Simulation summary

Measurements on AgYTe2 (P3m1) find a density of 6.6 g/cm³ (trigonal, CuScS2 type, X-ray). When AgYTe2 in P3m1 is calculated with HSE06, the calculated smallest valence-to-conduction band separation at the same k-point is 2.47 eV, the ρ is 5.86 g/cm^3 and the energy above the lowest-energy combination of other phases is 11 meV atom⁻¹.
When Si2N2IBr in Pc is calculated with HSE06, the calculated smallest valence-to-conduction band separation at the same k-point is 4.53 eV.
When trigonal kalsilite (AlKSiO4) is calculated with HSE06, the calculated smallest valence-to-conduction band separation at the same k-point is 6.34 eV.
When SnZr2O5 in P21/c is calculated with HSE06, the calculated smallest valence-to-conduction band separation at the same k-point is 3.36 eV.
We ran HSE06 on RuSi2 in Cmce and found that its calculated smallest valence-to-conduction band separation at the same k-point is 1.14 eV.
When HgK4As2 in R-3m is calculated with HSE06, the calculated smallest valence-to-conduction band separation at the same k-point is 1.49 eV.
When ZnCdGe2O6 in C2/c is calculated with HSE06, the calculated smallest valence-to-conduction band separation at the same k-point is 3.66 eV, the ρ is 5.77 g/cm^3 and the energy above the lowest-energy combination of other phases is 20 meV atom⁻¹.
When ZrCu2Cl6 in P-3 is calculated with HSE06, the calculated smallest valence-to-conduction band separation at the same k-point is 3.08 eV.
When Sr2PdTiO6 in R-3 is calculated with HSE06, the calculated smallest valence-to-conduction band separation at the same k-point is 3.46 eV.
We ran HSE06 on Ca2PI in R-3m and found that its calculated smallest valence-to-conduction band separation at the same k-point is 2.68 eV.
When Pb2SrF6 in P-3m1 is calculated with HSE06, the calculated smallest valence-to-conduction band separation at the same k-point is 6.16 eV.
When double perovskite YBa2SbO6 is calculated with HSE06, the calculated smallest valence-to-conduction band separation at the same k-point is 5.83 eV, the ρ is 6.48 g/cm^3 and the energy above the lowest-energy combination of other phases is -95 meV atom⁻¹.